Calculated properties

Formula  Symmetry  System  Theory  Remark  Result  experiment
VPtS2Se2  No. 164  -  PBE+D3(BJ)  -  lattice constant a 3.514 Å; lattice constant c 20.98 Å; density 6.930 g/cm³; mean distance to the nearest neighbour 2.439 Å; shortest distance from V to its first shell of neighbours 2.413 Å; longest distance from V to its first shell of neighbours 2.511 Å  -
TiTa2Co9  No. 123  -  PET-OMat-S (machine-learned potential)  -  elastic constant C44 160.8 GPa; Poisson's ratio (Hill average) 0.282; longitudinal speed of sound in a polycrystal 5.754 km/s; transverse speed of sound in a polycrystal 3.170 km/s; elastic Debye temperature 461.7 K  -
rock-salt germanium carbide  No. 225  -  WC  doubtful: it includes the strain energy of another functional's geometry  energy relative to the P3m1 structure 800.7 meV/atom  -
Sr2CaGa3Sn3H3  No. 146  -  PET-OMat-S+D3(BJ) (machine-learned potential)  -  bulk modulus 46 GPa  -
Ge2SiC  No. 156  -  DFT-r2SCAN  -  density of states within about 0.2 eV of the Fermi level 0.378 states/eV per atom; mean Fermi velocity 6.869 10⁵ m/s  -
Bi2MnFeO6  R3  +3% biaxial strain in the (0001) plane  DFT-PBEsol  doubtful  energy relative to the unstrained cell 15.34 meV/atom  -
In2ScAlN4  Pm  on the lattice of In2GaAlN4  DFT (LDA)  doubtful  hole mass (harmonic mean over directions) 0.487 m_e  -
CoV2Se4  No. 12  +2% [100] uniaxial strain, lateral dimensions fixed  DFT-PBEsol  -  calculated band gap 0.00 eV  -
B3 aluminum monophosphide  -  P = 6 GPa  RPBE+D3  without LO-TO splitting  top optical phonon 468 cm⁻¹  AlP (zincblende, F-43m) at ambient pressure: zone-centre TO phonon = 439.4 cm⁻¹ (single crystal)
Mn2PtPd5  No. 123  constrained to the Mn2PtNi5 lattice  DFT-r2SCAN  -  net moment 1.08 μB per atom  -
ordered PbSe0.25Te0.75  No. 12  -  SCAN  -  calculated smallest direct gap 0.878 eV  -
ordered In1.5Ga0.5O3  No. 146  -  WC  doubtful: it includes the strain energy of another functional's geometry  energy of formation -1.68 eV per atom  -
rhombohedral Al4C3  R-3m  -  DFT-r2SCAN  -  calculated smallest direct gap 2.360 eV  -
SrTi2HfO6  No. 123  -  optB88-vdW  -  density of states within about 0.2 eV of the Fermi level 0.457 states/eV per atom  -
L12 MgAg3  -  +0.5% equibiaxial strain in (001)  DFT (LDA)  -  density of states within about 0.2 eV of the Fermi level 0.286 states/eV per atom; mean Fermi velocity 12.51 10⁵ m/s  -
GeSi3  Pm  -4.5% biaxial strain in the (001) plane  DFT-PBE  -  volume 19.8 Å³ per atom  -
Sb2S3 (diantimony trisulfide)  -  2D form  PBE0@PBE  -  electron affinity 3.61 eV  -
ordered AlP0.5As0.5  No. 160  -  PET-OMAD-S (machine-learned potential)  -  elastic constant C44 34.21 GPa; Poisson's ratio (Hill average) 0.278; Vickers hardness (empirical estimate) 5.916 GPa; longitudinal speed of sound in a polycrystal 6.444 km/s; transverse speed of sound in a polycrystal 3.574 km/s; elastic Debye temperature 425.3 K  -
CsCuO2  No. 63  -  PBE+D3  doubtful  hole mass (harmonic mean over directions) 3.628 m_e  -
Th3Au4  No. 148  -  DFT-r2SCAN  -  lattice constant a 13.80 Å; lattice constant c 6.288 Å; density 14.26 g/cm³; mean distance to the nearest neighbour 3.019 Å  -
Fe2IrNi5  No. 139  P = 8 GPa  DFT-PBE  -  spin polarisation near the Fermi level -35.51 %; largest spin moment on one atom 2.886 μB  -
Al4Se3S  P3m1  -  rev-vdW-DF2  -  energy of formation -0.80 eV per atom  -
Ta2Al3C4  P63/mmc  -  PET-OMAD-S (machine-learned potential)  -  bulk modulus 214 GPa  -
ZrN (zirconium(III) nitride)  No. 194  -  DFT (LDA)  doubtful  mean Fermi velocity 4.755 10⁵ m/s  -
Au3CuSn4  No. 10  [001] axis strained uniaxially by +3%  PBEsol+D3(BJ)  -  density of states within about 0.2 eV of the Fermi level 0.344 states/eV per atom  -
ordered Mg0.625Cd0.375S  No. 81  [100] axis strained uniaxially by +0.5%  SevenNet-0 (machine-learned potential)  -  energy relative to the unstrained cell 0.060 meV/atom; uniaxial stress, positive in tension 0.158 GPa  -
ordered Si0.5Ge0.5  No. 156  -  DFT-PBEsol  -  energy of formation 0.03 eV per atom  -
Cd2SO  No. 123  -  DFT-PBEsol  -  volume 16.4 Å³ per atom  -
ordered Sn0.1Si0.9  No. 119  -  revTPSS  doubtful: it includes the strain energy of another functional's geometry  energy of formation 0.06 eV per atom  -
CrSi  P213  -  SCAN  doubtful: it includes the strain energy of another functional's geometry  energy of formation -0.26 eV per atom  formation enthalpy = -15 kcal/mol (298 K)
Cu2ZnSnSe4  I-42m  -  DFT-PBE  doubtful: it includes the strain energy of another functional's geometry  energy of formation -0.31 eV per atom  Cu2ZnSnSe4 (I-4): formation enthalpy = -391.91 kJ/mol (298 K, calorimetry from elements)
cubic tetranickel nitride  -  (110) biaxial strain, ε∥ = +1%, ε⊥ = 0  DFT-r2SCAN  -  net moment 0.40 μB per atom  -